Computed values

- PdSi (space group P213): DFT (PBE) K_0 149 GPa
- In3AlSb2As2 (space group C2): PET-OMAD-S (machine-learned potential) K_0 50 GPa
- ilmenite-type MgSnO3: rigid-ion Morse (force field) K_0 150 GPa
- TaNbN2 (space group P4/mmm): PET-MAD-S 1.6 (machine-learned potential) K_0 269 GPa